Compound, System, Functional, Remark, C_Q(⁴⁷Ti) [MHz]
tetragonal SrTiO3, "Ag_Ti center, charge -1, spin 1, about C1 symmetry, nucleus: Ti with 6 O at 1.88 to 2.04 Å, 3.94 Å from the atom with the most spin", PBEsol on HSE06 geometries, not checked against measurements; some of the distortion may be the host's own, -17.9